According to DD-RSH-CAM, SnZrPb2O6 (space group #25) (+1% biaxial strain in the (001) plane) (remark: doubtful: the k-points may have missed a band edge, or a crossing of bands) has a computed band gap of 4.57 eV.

At the PBEsol level, GdAuAl4Ge2 (space group R-3m) shows a formation energy of -0.48 eV/atom.

According to SevenNet-l3i5+D3(BJ) (machine-learned potential), Ga6InAs3Sb4 (space group #160) (-1% biaxial strain in the (0001) plane) has an energy relative to the unstrained cell of 1.530 meV/atom and a mean in-plane stress, positive in tension of -0.944 GPa.

According to PBEsol, Ta5VCo10 (space group Immm) (+3% biaxial strain in the (001) plane, other dimensions held) has a density of states within about 0.4 eV of the Fermi level of 0.996 states/eV per atom, a spin polarisation near the Fermi level of 4.97 %, a largest spin moment on one atom of 0.729 μB and a mean in-plane stress, positive in tension of 14.55 GPa.

According to EAM (force field), Al5Ag (space group #123) has a bulk modulus of 87 GPa.

At the r²SCAN level, AgScOSe (space group #129) shows an elastic constant C44 of 6.42 GPa.

At the PET-OMat-S (machine-learned potential) level, Ni3Cu3Mo2 (space group #187) shows a shear modulus (Hill average) of 56.64 GPa, a Young's modulus (Hill average) of 154.6 GPa, an elastic constant C11 of 263.3 GPa, an elastic constant C12 of 175.4 GPa, an elastic constant C13 of 130.9 GPa and an elastic constant C33 of 320.9 GPa.

At the rVV10 level, C10H6I6N2O2 (space group #2) shows a lowest optical phonon at the zone centre (negative if imaginary) of 24.34 cm⁻¹.

At the PBEsol level, Pd12V2TiHf (space group #139) shows a formation energy of -0.51 eV/atom.

At the PET-OMat-S (machine-learned potential) level, chalcopyrite cadmium tin arsenide (space group #122) (-1.5% biaxial strain in the (001) plane) shows a volume of 29.2 Å³/atom.

According to PBEsol, Au3Pd3V2 (space group #69) has a longitudinal speed of sound in a polycrystal of 4.459 km/s, a transverse speed of sound in a polycrystal of 2.178 km/s and an elastic Debye temperature of 293.6 K.

At the HSE06 level, NiPt2Fe3 (space group #12) (at 6 GPa) shows a volume of 13.2 Å³/atom.

At the PBEsol level, SnCuCl3 (space group #6) shows a shear modulus (Hill average) of 7.17 GPa, a Young's modulus (Hill average) of 18.33 GPa, a Poisson's ratio (Hill average) of 0.279, a longitudinal speed of sound in a polycrystal of 2.543 km/s and a transverse speed of sound in a polycrystal of 1.409 km/s.

At the PBEsol level, Mo3W4 (space group #166) (+2.4% biaxial strain in the (0001) plane) shows a volume of 16.0 Å³/atom.

According to PET-OMAD-S (machine-learned potential), In4Bi (space group P-3m1) has a lowest optical phonon at the zone centre (negative if imaginary) of 19.16 cm⁻¹.

According to r²SCAN, In2NiPd3Au2 (space group #38) has a formation energy of -0.31 eV/atom.

According to vdW-DF-C09, H6NiO3F3 (space group #160) has a magnetic moment of 0.08 μB/atom.

According to HSE06, WCdN2 (space group #194) has a formation energy of -0.03 eV/atom.

At the HSE06 level, PtRhScLi (space group #216) shows a computed band gap of 0.00 eV.

According to r²SCAN, AlCoCuMn (space group #216) has an elastic constant C12 of 113.9 GPa, an elastic constant C44 of 129.6 GPa, a largest spin moment on one atom of 3.666 μB, a Poisson's ratio (Hill average) of 0.270, a longitudinal speed of sound in a polycrystal of 5.823 km/s and a transverse speed of sound in a polycrystal of 3.267 km/s.

At the HSE06+D3 level, C7H8N4Te (space group #4) shows a volume of 11.2 Å³/atom.

At the PBEsol+DMFT level, CuSrTeO6 (space group #163) shows a largest lasting moment of a d shell in the paramagnet of 0.275 μB, a largest instantaneous moment of a d shell of 0.985 μB and a mass enhancement of the quasiparticles of 1.284.

According to HSE06, ReB3 (rhenium triboride) (space group #166) (+3% biaxial strain in the (0001) plane) has a computed band gap of 0.00 eV.

According to r²SCAN, B19 TiPd (space group Pmma) (-3.6% uniaxial strain along [100]) has a density of states within about 0.2 eV of the Fermi level of 1.035 states/eV per atom, a mean Fermi velocity of 3.110 10⁵ m/s, an energy relative to the unstrained cell of 10.61 meV/atom and a uniaxial stress, positive in tension of -6.545 GPa.